We ran r2SCAN+rVV10 on rescaled rev-vdW-DF2 geometries on diffusion of subsurface P toward the Rh(100) surface (1.7 P per nm², outward diffusion, most stable site at 2.15–4.3 Å depth to most stable site on the surface) (remark: not checked against measurements; a host atom moved far off its site; the saddle leads to a state with a displaced host atom) and found that its overall ΔE‡ (no ZPE correction) is 0.48 eV.
We ran LAK on r2SCAN geometries on an H atom (neighbours In at 1.85 Å (which has 5 O); nearest O at 2.69 and 2.76 Å) at interstitial H (charge -1; as H on metal; nearest metals In at 1.9 Å, In at 2.8 Å, In at 2.8 Å, In at 3.1 Å and In at 3.5 Å) in In2O3 in the amorphous phase (remark: such values missed their lab check, which had only other elements; a learned potential made the glass; usually not the lowest form at this charge) and found that its ²H quadrupole coupling C_Q (eQV_zz/h) is 0.043 MHz and its asymmetry parameter η of the electric field gradient tensor is 0.16.
When Be interstitial at the B-core 90° Shockley partial dislocation in cubic BAs (boron arsenide) (F-43m, no. 216) (Burgers vector 1/6⟨112⟩, line along ⟨110⟩, glide plane (111), core structure: glide set, with the double-period reconstruction, one defect per 13.5 Å of line) is calculated with r2SCAN, the shortest bond length of Be at the dislocation core in the +2 charge state is 1.98 Å, the Löwdin charge on Be at the dislocation core in charge state +2 is 1.55 e, the separation between the most favourable binding site and the centre of the dislocation core in charge state +2 is 1.0 Å and the ΔV/V (Voronoi) of its most favorable site in the clean core (q = +2) is -0.8 %.
We ran r2SCAN+rVV10 on the band of the C-N stretch of N bonded to C and Mo (mixed with the rock of CH3 bonded to C; skeletal bend at C bonded to three C and N; the 2nd highest in wavenumber of 3 such; one mode per cell) at the reacting site after the step Si-H* + Mo(NtBu)2(NMe2)2 → Si-Mo(NtBu)2(NMe2)* + HNMe2 on H-terminated Si(100)-(2×1) (one H per dimer atom) (lateral cell size 1.2 nm²) (remark: not checked against measurements; the product may have lower forms) and found that its absolute IR intensity A per cell (E-field perpendicular to the surface) is 0.0 km/mol.
We ran r2SCAN on an O vacancy with added H near the interface of amorphous ZrO2 on amorphous SiO2 (1.2 Å into the amorphous ZrO2 from interface 1) (remark: one site in one model; the defect moves or rebonds away from this site; a lower structure may be missing; the passivant doesn't stay bonded at the defect; includes a wider rearrangement of the stack; an unsure charge correction; its depth differs with its charge; not checked against measurements) and found that its ΔE_pass relative to H2 molecules, E_F at mid-gap of a-ZrO2 (negative = exothermic) is -0.90 eV.
When the arsenic-beryllium pair (As_Ga–Be_Ga) in GaAs (gallium(III) arsenide) (lowest-energy structure taken separately for each charge) is calculated with HSE06, the ΔE^f (q = 0, hydrostatic, ΔV/V_0 = -1.5%) is -46 meV, the ΔE^f (q = 0, hydrostatic, ΔV/V_0 = +1.5%) is 42 meV, the formation energy relative to the unstrained crystal at -2% biaxial strain in the (001) plane, most stable orientation, defect charge 0 is -84 meV, the formation energy relative to the unstrained crystal at +2% biaxial strain in the (001) plane, most stable orientation, defect charge 0 is 53 meV, the formation energy at -1% strain under [110] uniaxial stress relative to the unstrained crystal, charge state 0, energetically most favourable orientation is -27 meV and the formation energy at +1% strain under [110] uniaxial stress relative to the unstrained crystal, charge state 0, energetically most favourable orientation is 5 meV.
We ran r2SCAN on gallium-site chromium in monoclinic gallium(III) oxide (net charge +3, at the Ga lattice position having 4 O atoms 1.84 to 1.87 Å away) (remark: such values missed their lab check, which had only other elements) and found that its ΔE_B(Ga 2p) relative to the perfect crystal (initial state, mean of 2 atoms 3.1 Å from the defect centre) is 1.45 eV, its initial-state Ga 2p core-level shift ΔE_B with respect to the perfect crystal for the atom at 3.4 Å from the defect centre is 1.05 eV, its ΔE_B(Ga 2p) relative to the perfect crystal (initial state, mean of 2 atoms 3.5 Å from the defect centre) is 1.24 eV and its initial-state Ga 2p core-level shift ΔE_B with respect to the perfect crystal for the atom at 3.6 Å from the defect centre is 1.13 eV.
When thermal atomic layer deposition of nickel on Ni(111) from allyl(cyclopentadienyl)nickel and then O2 (doses: 10 Pa for 2 s then 100 Pa for 10 s, with 5 s purges) is calculated with a mean-field microkinetic model on rev-vdW-DF2 (worse than guessing on published processes) (remark: this model missed its lab check; the growth of metal is probably false, as such processes give oxides; may miss an oxide, with no Hubbard U; the model has no sink for the precursor's carbon, so any that stays limits growth; no sign that the precursor is stable; saturation is unsure, as dense layers rebuild the surface; rests on which adsorbates are assumed to crowd each other; the precursor may go on decomposing, so the real window may end far lower; the film may be impure), the top of the ALD temperature window over a 50 to 400 °C sweep is 400 °C.